Q: What does r²SCAN give for Zn2La2AsSbO2 in P4mm?
A: The harmonic mean of the directional hole effective masses is 0.310 mₑ.